{"formula": "monoclinic InAlGa2Sb4", "sg": "Pm", "xc": "r²SCAN", "remark": "doubtful: it includes the strain energy of another functional's geometry", "mixing energy relative to GaAlSb2 and GaInSb2 in the P3m1 structure [meV atom⁻¹]": 0.650}